Task: estimate the result of a mean-field microkinetic model on optB88-vdW//rev-vdW-DF2 (worse than guessing on published processes) for thermal ALD of Ni2Al3 on Al-terminated Ni2Al3(10-11) from Ni(iPr-amd)2, then AlH3(N(CH3)3) (doses: 10 Pa for 2 s then 100 Pa for 10 s, with 5 s purges, iPr-amd: N,N'-diisopropylacetamidinate) (remark: this model missed its lab check; the precursor already loosens a ligand as it lands; the model has no sink for the precursor's carbon, so any that stays limits growth; saturation is unsure, as dense layers rebuild the surface; growth, off the film's composition, with solid AlN favoured; the co-reactant alone keeps depositing its own metal; not yet steady).
Answer: net Al atom uptake per ALD cycle at 300 °C 0.00 atoms/nm² and net Ni atom uptake per ALD cycle at 300 °C 0.77 atoms/nm²

Task: estimate the result of a mean-field microkinetic model on optB88-vdW//rev-vdW-DF2 (worse than guessing on published processes) for NiAl growth by thermal ALD on aluminum-terminated NiAl(100) from nickel N,N'-dimethylacetamidinate, Ni(Me-amd)2, then AlCl3 and finally H2 (doses: 10 Pa for 2 s then 100 Pa for 10 s then 100 Pa for 10 s, with 5 s purges, Me-amd: N,N'-dimethylacetamidinate) (remark: this model missed its lab check; growth from the precursor alone may be false; the precursor already loosens a ligand as it lands; the model has no sink for the precursor's carbon, so any that stays limits growth; self-limited growth, off the film's composition, with solid C favoured; growth that counts as self-limited may still rise with the dose).
Answer: net Al atom uptake per ALD cycle at 400 °C 0.97 atoms/nm² and net Ni atom uptake per ALD cycle at 400 °C 26 atoms/nm²